GFN1-xTB (tight binding) gives Ge2Si3C2 (R3m) an atomic volume of 16 A^3/atom. r2SCAN meta-GGA gives BSi2Sb (#122) a ρ of 4.236 g cm⁻³, an average nearest-neighbor distance of 2.188 Å, a cell parameter a of 5.340 Å, a c-axis lattice parameter of 10.38 Å and a ⟨d⟩ from the Sb site to its 4 NNs of 2.590 Å. HSE06 hybrid DFT predicts that Mg5Se2Te3 (I-4m2) has a bulk modulus B of 41 GPa. GGA-PBEsol gives CdEr3N (Pm-3m) a heat of formation of -0.9 eV/atom. r2SCAN meta-GGA predicts that InAl2P2As (#119) (under biaxial strain of -4.5% in the (110) plane, other dimensions fixed) has a calculated band-gap energy of 1.5 eV. r²SCAN+SOC predicts that Ta3VSn4 (#38) (remark: doubtful: it includes the strain energy of another functional's geometry) has a heat of formation of 0.1 eV/atom. DFT-LDA gives SnSe2 (P63/mmc) (remark: doubtful: it includes the strain energy of another functional's geometry) an E − E_1T of 194.0 meV atom⁻¹. BEEF-vdW predicts that MgZn7Si4 (#215) has a heat of formation of 0.1 eV/atom.